Relaxed structures from a DFT study of an N vacancy near the interface of pseudomorphic Al0.5Ga0.5N on GaN(0001)

They can include metastable forms and reference structures, such as a clean host or a free molecule. Learned potentials proposed many of the starting structures, and made any amorphous part.

A periodic cell (Al40Ga120N159, charge -1), relaxed in r2SCAN:
319
Lattice="12.7344 0 0 0 11.0283 0 0 0 25.6158" pbc="T T T"
N 0.003 1.829 0.725
N 3.181 1.827 0.683
N 6.37 1.831 0.732
N 9.548 1.828 0.685
N 1.59 4.583 0.691
N 4.778 4.585 0.734
N 7.957 4.585 0.684
N 11.143 4.585 0.732
N 3.187 7.344 0.727
N 6.368 7.341 0.689
N 9.551 7.343 0.734
N 12.731 7.342 0.681
N 1.594 10.099 0.724
N 4.773 10.098 0.681
N 7.961 10.103 0.733
N 11.141 10.098 0.679
Ga 1.596 0.911 1.344
Ga 4.77 0.906 1.334
Ga 11.138 0.906 1.331
Ga 0.004 3.667 1.348
Ga 3.179 3.662 1.338
Ga 9.544 3.664 1.338
Ga 1.586 6.423 1.332
Ga 4.78 6.428 1.349
Ga 7.954 6.42 1.342
Ga 11.148 6.427 1.348
Ga 3.188 9.184 1.345
Ga 6.362 9.179 1.336
Ga 9.557 9.185 1.348
Ga 12.729 9.178 1.332
Ga 7.965 0.914 1.351
Ga 6.374 3.671 1.352
N 1.592 0.918 3.299
N 4.774 0.916 3.293
N 7.96 0.918 3.304
N 11.138 0.916 3.292
N -0.001 3.675 3.302
N 3.182 3.673 3.296
N 6.369 3.676 3.305
N 9.546 3.674 3.296
N 1.589 6.432 3.291
N 4.777 6.433 3.303
N 7.956 6.429 3.299
N 11.142 6.433 3.302
N 3.185 9.19 3.3
N 6.365 9.187 3.295
N 9.551 9.189 3.302
N 12.731 9.188 3.291
Ga 3.184 1.837 3.93
Ga 6.366 1.837 3.93
Ga 9.55 1.838 3.933
Ga 12.732 1.836 3.926
Ga 1.591 4.596 3.928
Ga 4.775 4.594 3.93
Ga 7.959 4.595 3.939
Ga 11.139 4.594 3.929
Ga -0.001 7.352 3.93
Ga 3.182 7.351 3.928
Ga 6.367 7.352 3.936
Ga 9.548 7.351 3.931
Ga 1.589 10.107 3.926
Ga 4.776 10.108 3.931
Ga 7.957 10.107 3.931
Ga 11.142 10.108 3.93
N 3.184 1.846 5.884
N 6.367 1.845 5.885
N 9.546 1.846 5.886
N 12.73 1.845 5.881
N 1.59 4.603 5.881
N 4.776 4.603 5.885
N 7.957 4.602 5.893
N 11.137 4.602 5.884
N 3.182 7.357 5.882
N 6.367 7.358 5.89
N 9.546 7.358 5.887
N 12.731 7.357 5.884
N 1.589 10.114 5.881
N 4.776 10.114 5.884
N 7.956 10.115 5.886
N 11.138 10.114 5.883
Ga 1.589 0.927 6.513
Ga 4.777 0.924 6.515
Ga 7.956 0.924 6.525
Ga 11.137 0.925 6.514
Ga 3.182 3.687 6.515
Ga 6.364 3.683 6.526
Ga 9.548 3.683 6.525
Ga 12.731 3.687 6.514
Ga 1.59 6.441 6.518
Ga 4.774 6.441 6.524
Ga 7.957 6.44 6.53
Ga 11.138 6.44 6.523
Ga 3.182 9.196 6.517
Ga 6.366 9.196 6.525
Ga 9.546 9.196 6.524
Ga 12.73 9.196 6.517
N 1.588 0.938 8.465
N 4.78 0.93 8.463
N 7.954 0.929 8.48
N 11.131 0.93 8.462
N 3.183 3.7 8.464
N 6.364 3.689 8.482
N 9.546 3.689 8.478
N 12.728 3.7 8.466
N 1.589 6.449 8.467
N 4.774 6.449 8.478
N 7.955 6.446 8.484
N 11.135 6.448 8.476
N 3.182 9.202 8.468
N 6.366 9.201 8.477
N 9.542 9.201 8.478
N 12.727 9.202 8.465
Ga 3.192 1.86 9.085
Ga 6.363 1.85 9.118
Ga 9.546 1.851 9.114
Ga 12.718 1.858 9.087
Ga 1.589 4.613 9.107
Ga 4.772 4.613 9.119
Ga 7.956 4.609 9.121
Ga 11.135 4.612 9.117
Ga 3.178 7.365 9.114
Ga 6.364 7.367 9.123
Ga 9.546 7.366 9.124
Ga 12.732 7.365 9.109
Ga 1.586 10.122 9.098
Ga 4.774 10.123 9.108
Ga 7.953 10.12 9.125
Ga 11.137 10.123 9.106
N 3.208 1.874 11.021
N 12.7 1.872 11.027
N 1.583 10.136 11.039
N 6.364 1.856 11.073
N 9.542 1.859 11.065
N 1.59 4.62 11.058
N 4.774 4.622 11.073
N 7.956 4.616 11.075
N 11.129 4.621 11.07
N -0.001 7.369 11.055
N 3.174 7.369 11.064
N 6.364 7.374 11.077
N 9.543 7.371 11.081
N 4.775 10.129 11.055
N 7.95 10.123 11.082
N 11.134 10.129 11.05
Ga 1.588 0.972 11.616
Ga 4.769 0.933 11.702
Ga 7.955 0.937 11.711
Ga 11.133 0.932 11.699
Ga 3.179 3.699 11.701
Ga 6.362 3.695 11.71
Ga 9.545 3.693 11.719
Ga 12.729 3.703 11.688
Ga 1.585 6.457 11.719
Ga 4.765 6.462 11.717
Ga 7.952 6.452 11.725
Ga 11.145 6.46 11.713
Ga 3.171 9.217 11.694
Ga 6.353 9.211 11.729
Ga 9.552 9.212 11.715
Ga 12.731 9.212 11.701
N 1.62 1.092 13.501
N 0.018 3.746 13.635
N 3.204 9.235 13.62
N 12.69 9.188 13.632
N 4.741 0.916 13.668
N 11.102 0.915 13.662
N 7.985 0.954 13.663
N 3.16 3.708 13.664
N 6.393 3.711 13.663
N 9.516 3.672 13.685
N 1.557 6.446 13.685
N 7.922 6.433 13.692
N 4.795 6.485 13.671
N 11.173 6.479 13.667
N 6.322 9.196 13.697
N 9.58 9.232 13.669
Al 3.183 1.88 14.198
Ga 12.724 1.879 14.202
Ga 6.358 1.849 14.281
Al 9.551 1.847 14.269
Al 1.588 4.626 14.256
Ga 4.772 4.627 14.28
Al 7.955 4.608 14.27
Ga 11.14 4.623 14.279
Al 0.004 7.402 14.272
Ga 3.166 7.412 14.294
Al 6.358 7.374 14.277
Ga 9.552 7.374 14.286
Al 4.735 10.121 14.279
Ga 7.954 10.124 14.285
Al 11.168 10.12 14.271
Ga 1.577 10.227 14.308
N 3.133 1.816 16.115
N 6.381 1.847 16.245
N 9.523 1.812 16.167
N 0.031 1.853 16.181
N 1.556 4.585 16.153
N 4.793 4.612 16.24
N 7.922 4.573 16.166
N 11.179 4.61 16.236
N 6.327 7.336 16.174
N 9.581 7.368 16.247
N 12.708 7.365 16.179
N 4.709 10.084 16.188
N 7.984 10.125 16.243
N 11.123 10.084 16.175
Al 1.57 0.734 16.321
N 3.196 7.406 16.266
Ga 4.73 0.909 16.807
Al 7.962 0.919 16.807
Ga 11.161 0.908 16.818
Al 0.017 3.658 16.799
Ga 3.154 3.655 16.794
Al 6.363 3.674 16.801
Ga 9.548 3.666 16.806
Ga 1.578 6.437 16.824
Al 4.766 6.439 16.812
Ga 7.948 6.428 16.814
Al 11.155 6.434 16.812
Ga 6.348 9.191 16.82
Al 9.559 9.194 16.812
Ga 12.715 9.194 16.937
Al 3.186 9.203 16.969
N 1.608 10.223 17.285
N 7.998 0.924 18.704
N 0.043 3.667 18.691
N 6.406 3.666 18.697
N 4.831 6.402 18.706
N 11.162 6.394 18.707
N 9.574 9.195 18.707
N 4.684 0.878 18.778
N 11.17 0.878 18.777
N 3.152 3.642 18.761
N 9.518 3.627 18.766
N 1.559 6.383 18.789
N 7.929 6.393 18.774
N 6.357 9.16 18.782
N 12.582 9.045 18.897
N 3.347 9.079 18.852
Ga 1.586 9.992 19.235
Ga 0.218 1.76 19.322
Ga 6.364 1.818 19.334
Al 9.583 1.809 19.332
Ga 11.156 4.542 19.336
Al 1.579 4.563 19.336
Ga 4.795 4.565 19.337
Al 7.96 4.567 19.334
Al 6.366 7.331 19.341
Ga 9.565 7.336 19.339
Ga 7.974 10.097 19.344
Al 3.131 1.846 19.375
Ga 3.217 7.268 19.394
Al 12.701 7.271 19.385
Al 4.8 10.077 19.39
Al 11.121 10.083 19.375
N 9.517 1.797 21.228
N 1.558 4.544 21.234
N 7.925 4.554 21.23
N 6.332 7.312 21.238
N 0.03 1.839 21.329
N 3.157 1.801 21.258
N 6.402 1.837 21.299
N 4.811 4.587 21.305
N 11.173 4.585 21.305
N 3.217 7.319 21.348
N 12.699 7.28 21.274
N 9.584 7.35 21.308
N 1.626 10.106 21.256
N 4.765 10.082 21.273
N 7.994 10.109 21.311
N 11.091 10.078 21.265
Al 3.191 9.17 21.843
Ga 12.726 9.162 21.839
Al 1.59 0.893 21.851
Ga 4.776 0.9 21.884
Al 7.969 0.903 21.866
Ga 11.141 0.905 21.866
Al 0.003 3.65 21.871
Ga 9.544 3.647 21.865
Ga 3.175 3.657 21.88
Al 6.376 3.657 21.869
Ga 1.583 6.389 21.892
Al 4.789 6.407 21.887
Ga 7.953 6.408 21.866
Al 11.14 6.403 21.883
Ga 6.371 9.164 21.884
Al 9.554 9.173 21.882
N 1.632 0.917 23.759
N 4.746 0.887 23.84
N 7.996 0.925 23.765
N 11.107 0.886 23.834
N 3.15 3.642 23.837
N 9.515 3.639 23.829
N 0.037 3.684 23.772
N 6.406 3.68 23.766
N 1.558 6.391 23.848
N 4.82 6.433 23.779
N 7.925 6.396 23.829
N 11.172 6.433 23.777
N 3.219 9.194 23.752
N 6.338 9.151 23.841
N 9.584 9.192 23.776
N 12.702 9.153 23.816
Ga 0.009 1.822 24.382
Al 3.179 1.818 24.399
Ga 6.376 1.826 24.397
Al 9.55 1.821 24.401
Al 1.588 4.576 24.411
Ga 4.784 4.579 24.399
Al 7.958 4.578 24.401
Ga 11.147 4.579 24.395
Ga 3.191 7.341 24.387
Al 6.369 7.333 24.408
Ga 9.554 7.338 24.398
Al 12.73 7.337 24.395
Ga 1.597 10.093 24.382
Al 4.771 10.091 24.395
Ga 7.966 10.099 24.397
Al 11.143 10.093 24.392

A periodic cell (Al40Ga120N159, charge +3), relaxed in HSE06:
319
Lattice="12.7344 0 0 0 11.0283 0 0 0 25.6158" pbc="T T T"
N 0.003 1.838 0.73
N 3.178 1.836 0.685
N 6.368 1.839 0.732
N 9.548 1.837 0.687
N 1.589 4.595 0.691
N 4.776 4.596 0.732
N 7.956 4.593 0.683
N 11.144 4.596 0.731
N 3.184 7.354 0.733
N 6.364 7.351 0.684
N 9.553 7.353 0.728
N 12.732 7.351 0.689
N 1.593 10.113 0.73
N 4.772 10.108 0.69
N 7.96 10.11 0.73
N 11.14 10.108 0.691
Ga 7.953 6.43 1.347
Ga 1.596 0.922 1.37
Ga 4.769 0.916 1.353
Ga 7.963 0.921 1.365
Ga 11.136 0.916 1.354
Ga 0.004 3.679 1.367
Ga 3.178 3.673 1.354
Ga 6.373 3.68 1.365
Ga 9.544 3.674 1.351
Ga 1.586 6.431 1.357
Ga 4.781 6.437 1.365
Ga 11.146 6.436 1.365
Ga 3.188 9.194 1.367
Ga 6.362 9.186 1.351
Ga 9.554 9.192 1.365
Ga 12.728 9.187 1.355
N 1.592 0.92 3.314
N 4.771 0.918 3.304
N 7.959 0.92 3.311
N 11.141 0.918 3.304
N 0.001 3.676 3.312
N 3.18 3.674 3.304
N 6.367 3.677 3.31
N 9.548 3.675 3.302
N 1.589 6.431 3.307
N 4.775 6.434 3.311
N 7.956 6.432 3.299
N 11.144 6.434 3.311
N 3.183 9.192 3.312
N 6.363 9.19 3.302
N 9.552 9.191 3.31
N 12.732 9.19 3.305
Ga 3.183 1.838 3.948
Ga 6.365 1.837 3.941
Ga 9.551 1.839 3.944
Ga 12.733 1.837 3.945
Ga 1.592 4.594 3.947
Ga 4.773 4.594 3.941
Ga 7.959 4.596 3.941
Ga 11.141 4.594 3.941
Ga -0.001 7.353 3.946
Ga 3.182 7.352 3.942
Ga 6.368 7.352 3.942
Ga 9.548 7.351 3.938
Ga 1.59 10.109 3.946
Ga 4.775 10.11 3.946
Ga 7.957 10.108 3.939
Ga 11.143 10.11 3.946
N 0 1.837 5.903
N 3.181 1.837 5.905
N 6.364 1.837 5.898
N 9.551 1.837 5.899
N 1.591 4.593 5.904
N 4.772 4.594 5.898
N 7.958 4.595 5.895
N 11.143 4.594 5.898
N -0.001 7.354 5.901
N 3.182 7.354 5.899
N 6.366 7.352 5.896
N 9.549 7.351 5.894
N 1.59 10.111 5.904
N 4.773 10.11 5.903
N 7.957 10.108 5.894
N 11.143 10.11 5.903
Ga 1.59 0.919 6.534
Ga 4.773 0.92 6.53
Ga 7.957 0.918 6.522
Ga 11.142 0.92 6.53
Ga 3.183 3.674 6.531
Ga 6.366 3.676 6.523
Ga 9.549 3.676 6.523
Ga 12.732 3.674 6.53
Ga 1.591 6.433 6.524
Ga 4.774 6.433 6.523
Ga 7.958 6.433 6.523
Ga 11.14 6.433 6.523
Ga 0 9.191 6.53
Ga 3.181 9.191 6.53
Ga 6.367 9.189 6.523
Ga 9.548 9.189 6.522
N 1.59 0.918 8.507
N 4.77 0.921 8.496
N 7.957 0.918 8.485
N 11.144 0.921 8.496
N 3.183 3.671 8.497
N 6.366 3.676 8.485
N 9.548 3.676 8.482
N 12.732 3.671 8.499
N 1.59 6.432 8.484
N 4.774 6.433 8.486
N 7.957 6.433 8.483
N 11.14 6.433 8.486
N 0.002 9.191 8.496
N 3.178 9.191 8.499
N 6.366 9.19 8.483
N 9.548 9.189 8.485
Ga 3.181 1.837 9.121
Ga 6.367 1.84 9.105
Ga 9.546 1.841 9.101
Ga 12.733 1.836 9.122
Ga 1.592 4.597 9.104
Ga 4.777 4.595 9.105
Ga 7.958 4.597 9.104
Ga 11.135 4.595 9.104
Ga 3.182 7.347 9.105
Ga 12.733 7.348 9.102
Ga 6.368 7.352 9.104
Ga 9.546 7.351 9.106
Ga 1.589 10.11 9.122
Ga 4.779 10.108 9.103
Ga 7.956 10.108 9.106
Ga 11.137 10.107 9.102
N 0.002 1.832 11.119
N 3.177 1.835 11.115
N 6.366 1.839 11.073
N 9.547 1.841 11.067
N 1.593 4.6 11.07
N 4.776 4.595 11.074
N 7.96 4.596 11.069
N 11.134 4.594 11.073
N -0.001 7.347 11.069
N 3.181 7.346 11.075
N 6.369 7.353 11.069
N 9.545 7.35 11.074
N 1.587 10.114 11.119
N 4.781 10.108 11.069
N 7.954 10.108 11.074
N 11.137 10.107 11.069
Ga 1.592 0.919 11.711
Ga 4.789 0.91 11.688
Ga 7.958 0.918 11.683
Ga 11.119 0.909 11.682
Ga 3.184 3.693 11.688
Ga 6.371 3.678 11.686
Ga 9.543 3.676 11.696
Ga 12.731 3.696 11.674
Ga 1.588 6.435 11.696
Ga 4.782 6.434 11.684
Ga 7.955 6.43 11.697
Ga 11.136 6.434 11.684
Ga 3.201 9.18 11.674
Ga 6.369 9.185 11.697
Ga 9.543 9.187 11.685
Ga 12.713 9.177 11.683
N 7.987 0.932 13.65
N 0.023 3.721 13.644
N 3.233 9.19 13.644
N 4.767 0.896 13.668
N 11.085 0.893 13.666
N 3.161 3.683 13.669
N 6.4 3.693 13.653
N 9.518 3.657 13.677
N 1.561 6.418 13.679
N 7.928 6.415 13.675
N 4.813 6.453 13.652
N 11.163 6.451 13.652
N 6.338 9.172 13.676
N 9.575 9.206 13.651
N 12.682 9.153 13.667
N 1.619 0.935 13.852
Al 9.529 1.84 14.24
Al 3.268 1.887 14.191
Ga 12.635 1.895 14.187
Al 1.593 4.603 14.241
Al 7.958 4.599 14.244
Al 12.721 7.332 14.242
Al 6.373 7.354 14.243
Ga 1.591 9.995 14.187
Al 4.787 10.105 14.241
Al 11.126 10.1 14.239
Ga 6.386 1.844 14.253
Ga 4.796 4.61 14.253
Ga 11.125 4.61 14.254
Ga 3.196 7.334 14.254
Ga 9.543 7.355 14.255
Ga 7.959 10.107 14.254
Al 1.59 0.918 16.021
N 3.186 1.841 16.127
N 9.518 1.819 16.148
N 6.338 7.338 16.148
N 0.009 1.863 16.205
N 6.399 1.856 16.225
N 1.562 4.573 16.153
N 4.808 4.616 16.226
N 7.929 4.578 16.15
N 11.172 4.609 16.226
N 12.701 7.33 16.151
N 3.212 7.371 16.227
N 9.578 7.371 16.223
N 1.616 10.105 16.206
N 4.74 10.095 16.152
N 7.987 10.124 16.223
N 11.111 10.091 16.151
Ga 4.78 0.912 16.762
Al 7.963 0.915 16.767
Ga 11.124 0.909 16.757
Al 0.005 3.683 16.759
Ga 3.183 3.686 16.762
Al 6.378 3.682 16.773
Ga 9.538 3.672 16.777
Ga 1.583 6.431 16.777
Al 4.789 6.443 16.765
Ga 7.95 6.43 16.783
Al 11.137 6.435 16.767
Al 3.193 9.194 16.759
Ga 6.364 9.184 16.782
Al 9.548 9.189 16.779
Ga 12.715 9.178 16.758
N 4.761 0.9 18.739
N 7.994 0.923 18.669
N 11.094 0.893 18.738
N 0.038 3.701 18.672
N 3.165 3.682 18.74
N 6.405 3.694 18.68
N 9.518 3.651 18.75
N 7.926 6.418 18.749
N 4.824 6.469 18.669
N 11.159 6.453 18.67
N 3.221 9.212 18.672
N 6.33 9.18 18.75
N 9.587 9.213 18.681
N 12.687 9.153 18.739
N 1.559 6.411 18.752
Ga 6.441 1.85 19.327
Al 9.494 1.836 19.324
Al 1.592 4.597 19.34
Al 7.957 4.603 19.326
Ga 11.101 4.643 19.33
Ga 4.838 4.656 19.328
Ga 3.217 7.303 19.33
Al 12.7 7.295 19.325
Al 6.377 7.363 19.326
Ga 9.543 7.365 19.329
Al 4.784 10.105 19.339
Ga 7.965 10.103 19.329
Al 11.119 10.095 19.34
Ga 12.391 2.043 19.452
Al 3.562 2.059 19.465
Ga 1.595 9.708 19.452
N 3.15 1.821 21.212
N 9.518 1.815 21.209
N 1.557 4.579 21.219
N 7.925 4.572 21.213
N 6.332 7.332 21.214
N 12.698 7.335 21.21
N 4.741 10.09 21.219
N 11.105 10.088 21.219
N 0.028 1.858 21.28
N 6.394 1.855 21.279
N 4.803 4.612 21.279
N 11.176 4.61 21.279
N 3.214 7.375 21.28
N 9.581 7.368 21.283
N 1.621 10.125 21.28
N 7.989 10.127 21.284
Al 1.6 0.925 21.864
Ga 4.796 0.888 21.905
Al 7.964 0.916 21.877
Ga 11.097 0.888 21.906
Al 0.009 3.715 21.9
Ga 3.168 3.711 21.905
Al 6.379 3.682 21.875
Ga 9.534 3.671 21.876
Ga 1.58 6.438 21.881
Al 4.79 6.442 21.878
Ga 7.948 6.425 21.872
Al 11.139 6.438 21.877
Al 3.223 9.184 21.9
Ga 6.367 9.177 21.876
Al 9.544 9.185 21.875
Ga 12.683 9.169 21.906
N 1.626 0.939 23.736
N 4.74 0.899 23.827
N 7.994 0.941 23.757
N 11.109 0.899 23.828
N 0.036 3.696 23.766
N 3.148 3.657 23.827
N 6.401 3.696 23.756
N 9.518 3.656 23.818
N 1.557 6.414 23.82
N 7.925 6.414 23.817
N 4.808 6.454 23.758
N 11.179 6.453 23.757
N 3.218 9.212 23.766
N 6.332 9.172 23.819
N 9.586 9.211 23.758
N 12.7 9.171 23.829
Ga 0.007 1.842 24.414
Al 3.178 1.835 24.418
Ga 6.378 1.846 24.413
Al 9.541 1.839 24.419
Al 1.586 4.597 24.425
Ga 4.788 4.601 24.414
Al 7.954 4.595 24.411
Ga 11.142 4.601 24.412
Al 6.365 7.35 24.413
Al 12.729 7.345 24.421
Ga 3.19 7.351 24.415
Ga 9.554 7.355 24.406
Ga 1.598 10.114 24.414
Al 4.776 10.104 24.424
Ga 7.964 10.112 24.408
Al 11.131 10.103 24.426

A periodic cell (Al40Ga120N159, charge +2, net moment 1 μB), relaxed in HSE06:
319
Lattice="12.7344 0 0 0 11.0283 0 0 0 25.6158" pbc="T T T"
N 0.003 1.839 0.729
N 3.18 1.837 0.684
N 6.368 1.839 0.73
N 9.549 1.837 0.685
N 1.589 4.594 0.687
N 4.777 4.596 0.73
N 7.957 4.594 0.683
N 11.144 4.596 0.729
N 3.184 7.354 0.73
N 6.364 7.351 0.683
N 9.553 7.353 0.727
N 12.732 7.351 0.686
N 1.593 10.112 0.729
N 4.772 10.108 0.686
N 7.96 10.11 0.728
N 11.14 10.108 0.686
Ga 4.77 0.916 1.347
Ga 11.137 0.916 1.347
Ga 3.178 3.673 1.347
Ga 9.544 3.673 1.345
Ga 1.586 6.431 1.348
Ga 7.953 6.43 1.343
Ga 6.362 9.187 1.345
Ga 12.728 9.187 1.347
Ga 1.597 0.922 1.362
Ga 7.964 0.921 1.359
Ga 0.004 3.679 1.36
Ga 6.373 3.68 1.359
Ga 4.781 6.437 1.359
Ga 11.146 6.436 1.359
Ga 3.188 9.194 1.361
Ga 9.555 9.192 1.358
N 1.593 0.92 3.311
N 4.772 0.918 3.301
N 7.96 0.92 3.308
N 11.14 0.918 3.301
N 0.001 3.676 3.309
N 3.18 3.674 3.301
N 6.368 3.677 3.308
N 9.548 3.675 3.3
N 1.589 6.432 3.302
N 4.776 6.434 3.308
N 7.956 6.432 3.298
N 11.144 6.434 3.308
N 3.184 9.192 3.309
N 6.364 9.189 3.3
N 9.552 9.191 3.308
N 12.732 9.19 3.301
Ga 3.184 1.838 3.943
Ga 6.365 1.837 3.938
Ga 9.551 1.838 3.941
Ga 12.732 1.837 3.94
Ga 1.592 4.595 3.942
Ga 4.773 4.594 3.938
Ga 7.959 4.596 3.939
Ga 11.141 4.594 3.938
Ga 0 7.353 3.941
Ga 3.182 7.352 3.939
Ga 6.367 7.352 3.939
Ga 9.549 7.351 3.936
Ga 1.59 10.109 3.941
Ga 4.775 10.11 3.942
Ga 7.957 10.108 3.937
Ga 11.143 10.11 3.942
N -0.001 1.837 5.899
N 3.182 1.837 5.9
N 6.364 1.837 5.896
N 9.55 1.837 5.897
N 1.591 4.594 5.9
N 4.773 4.594 5.896
N 7.958 4.595 5.895
N 11.142 4.594 5.896
N -0.001 7.353 5.898
N 3.182 7.353 5.897
N 6.366 7.352 5.895
N 9.549 7.351 5.894
N 1.59 10.11 5.899
N 4.773 10.11 5.899
N 7.957 10.108 5.894
N 11.142 10.109 5.899
Ga 1.59 0.918 6.53
Ga 4.774 0.919 6.528
Ga 7.957 0.918 6.524
Ga 11.142 0.919 6.528
Ga 3.183 3.675 6.528
Ga 6.366 3.676 6.524
Ga 9.549 3.676 6.524
Ga 12.732 3.675 6.528
Ga 1.591 6.433 6.525
Ga 4.774 6.433 6.524
Ga 7.958 6.433 6.524
Ga 11.14 6.433 6.524
Ga -0.001 9.19 6.528
Ga 3.181 9.19 6.528
Ga 6.366 9.19 6.524
Ga 9.548 9.189 6.523
N 1.59 0.918 8.498
N 4.771 0.92 8.491
N 7.956 0.918 8.486
N 11.142 0.92 8.491
N 3.182 3.673 8.492
N 6.365 3.676 8.486
N 9.548 3.676 8.484
N 12.732 3.673 8.494
N 1.59 6.432 8.485
N 4.773 6.432 8.487
N 7.957 6.433 8.484
N 11.14 6.432 8.486
N 0 9.19 8.491
N 3.179 9.19 8.494
N 6.365 9.189 8.484
N 9.548 9.189 8.486
Ga 3.182 1.837 9.118
Ga 6.366 1.838 9.11
Ga 9.547 1.839 9.107
Ga 12.732 1.836 9.12
Ga 1.591 4.596 9.108
Ga 4.775 4.595 9.111
Ga 7.958 4.596 9.108
Ga 11.137 4.595 9.11
Ga 3.181 7.349 9.11
Ga 12.733 7.35 9.107
Ga 6.367 7.352 9.108
Ga 9.547 7.351 9.111
Ga 1.589 10.109 9.12
Ga 4.777 10.108 9.108
Ga 7.956 10.108 9.111
Ga 11.139 10.108 9.107
N 3.18 1.836 11.096
N 6.364 1.838 11.077
N 9.548 1.84 11.071
N 12.733 1.834 11.101
N 1.592 4.598 11.073
N 4.774 4.594 11.078
N 7.959 4.596 11.072
N 11.135 4.593 11.076
N -0.001 7.349 11.072
N 3.18 7.347 11.078
N 9.545 7.349 11.077
N 6.368 7.353 11.072
N 1.587 10.111 11.101
N 4.778 10.109 11.072
N 7.954 10.107 11.077
N 11.139 10.107 11.072
Ga 1.592 0.919 11.71
Ga 4.781 0.913 11.698
Ga 7.958 0.918 11.691
Ga 11.127 0.913 11.693
Ga 3.182 3.684 11.698
Ga 6.369 3.677 11.693
Ga 9.544 3.675 11.703
Ga 12.732 3.687 11.684
Ga 1.588 6.433 11.703
Ga 4.779 6.434 11.692
Ga 7.954 6.43 11.704
Ga 11.138 6.433 11.692
Ga 3.193 9.184 11.684
Ga 6.366 9.186 11.704
Ga 9.545 9.188 11.692
Ga 12.72 9.181 11.694
N 1.619 0.935 13.747
N 4.755 0.898 13.677
N 7.986 0.934 13.655
N 11.096 0.896 13.674
N 0.025 3.707 13.652
N 3.156 3.67 13.678
N 6.398 3.693 13.657
N 9.518 3.657 13.68
N 1.56 6.416 13.682
N 7.927 6.415 13.68
N 11.166 6.45 13.656
N 4.808 6.451 13.656
N 3.222 9.198 13.652
N 6.336 9.172 13.68
N 9.576 9.206 13.655
N 12.691 9.161 13.675
Al 9.536 1.839 14.248
Al 3.225 1.862 14.212
Ga 12.681 1.867 14.21
Al 1.591 4.599 14.248
Al 12.725 7.339 14.249
Ga 1.59 10.05 14.21
Al 4.78 10.105 14.248
Al 11.13 10.102 14.246
Ga 6.378 1.842 14.261
Ga 4.787 4.603 14.261
Al 7.957 4.597 14.252
Ga 11.132 4.603 14.262
Ga 3.19 7.342 14.262
Al 6.369 7.352 14.251
Ga 9.546 7.353 14.263
Ga 7.958 10.108 14.262
N 3.172 1.833 16.147
N 9.517 1.819 16.153
N 0.009 1.86 16.219
N 6.395 1.856 16.23
N 1.56 4.574 16.156
N 4.804 4.614 16.231
N 7.927 4.577 16.155
N 11.172 4.608 16.231
N 6.335 7.335 16.154
N 12.7 7.33 16.154
N 3.21 7.371 16.232
N 9.578 7.368 16.229
N 1.614 10.106 16.219
N 4.74 10.093 16.155
N 7.986 10.125 16.229
N 11.108 10.089 16.153
Al 1.587 0.917 16.315
Ga 4.783 0.907 16.78
Al 7.963 0.918 16.782
Ga 11.116 0.904 16.778
Al 0.004 3.687 16.777
Ga 3.178 3.69 16.78
Al 6.376 3.682 16.785
Ga 9.538 3.672 16.79
Ga 1.582 6.431 16.789
Al 4.784 6.441 16.782
Ga 7.949 6.428 16.792
Al 11.14 6.434 16.783
Al 3.196 9.19 16.777
Ga 6.362 9.182 16.791
Al 9.547 9.188 16.787
Ga 12.707 9.174 16.778
N 4.75 0.901 18.748
N 7.995 0.932 18.681
N 11.105 0.894 18.746
N 0.042 3.686 18.681
N 3.156 3.667 18.748
N 6.403 3.697 18.686
N 11.172 6.449 18.682
N 4.811 6.464 18.682
N 3.212 9.222 18.681
N 9.585 9.21 18.685
N 12.694 9.165 18.747
N 9.519 3.654 18.755
N 1.559 6.41 18.756
N 7.926 6.417 18.755
N 6.329 9.178 18.755
Al 9.521 1.839 19.331
Ga 6.414 1.852 19.334
Al 1.588 4.595 19.339
Ga 4.816 4.632 19.334
Al 7.956 4.599 19.33
Ga 11.126 4.616 19.335
Ga 3.198 7.332 19.335
Al 12.717 7.32 19.332
Al 6.368 7.357 19.33
Ga 9.551 7.358 19.332
Al 4.777 10.105 19.338
Ga 7.966 10.108 19.332
Al 11.123 10.097 19.337
Ga 12.58 1.924 19.392
Al 3.392 1.96 19.412
Ga 1.588 9.931 19.392
N 3.151 1.821 21.223
N 9.518 1.816 21.217
N 1.558 4.577 21.221
N 7.925 4.573 21.218
N 6.332 7.332 21.218
N 12.699 7.334 21.217
N 4.74 10.091 21.221
N 11.107 10.088 21.22
N 0.031 1.855 21.288
N 6.396 1.855 21.286
N 4.804 4.614 21.286
N 11.176 4.611 21.286
N 3.213 7.374 21.286
N 9.581 7.369 21.287
N 1.621 10.128 21.288
N 7.989 10.127 21.288
Al 1.599 0.924 21.869
Ga 4.787 0.898 21.892
Al 7.966 0.919 21.873
Ga 11.111 0.898 21.888
Al 0.007 3.7 21.885
Ga 3.172 3.698 21.892
Al 6.377 3.682 21.873
Ga 9.537 3.671 21.873
Ga 1.58 6.434 21.876
Al 4.786 6.441 21.874
Ga 7.949 6.426 21.87
Al 11.143 6.437 21.873
Al 3.208 9.187 21.885
Ga 6.363 9.18 21.872
Al 9.549 9.188 21.872
Ga 12.7 9.174 21.889
N 1.628 0.94 23.748
N 4.741 0.9 23.826
N 7.994 0.94 23.759
N 11.11 0.899 23.824
N 0.036 3.696 23.762
N 3.149 3.657 23.826
N 6.401 3.697 23.759
N 9.518 3.656 23.82
N 1.558 6.414 23.821
N 7.925 6.414 23.819
N 4.809 6.454 23.759
N 11.179 6.453 23.758
N 3.217 9.212 23.762
N 6.332 9.172 23.82
N 9.586 9.211 23.758
N 12.701 9.171 23.825
Ga 0.006 1.842 24.406
Al 3.179 1.836 24.413
Ga 6.377 1.845 24.406
Al 9.544 1.838 24.411
Al 1.587 4.595 24.415
Ga 4.786 4.601 24.406
Al 7.955 4.594 24.407
Ga 11.145 4.6 24.404
Al 12.729 7.347 24.413
Ga 3.19 7.354 24.406
Al 6.364 7.35 24.408
Ga 9.555 7.355 24.4
Ga 1.598 10.114 24.406
Al 4.774 10.105 24.415
Ga 7.965 10.113 24.401
Al 11.135 10.105 24.415
